First-principles data

formula	symmetry	system	theory	DFT+U+V bandgap Eg (r2SCAN functional) [eV]
trigonal V4Ti2O9	#165	element: V	r2SCAN+U+V (U and V by linear response)	2.97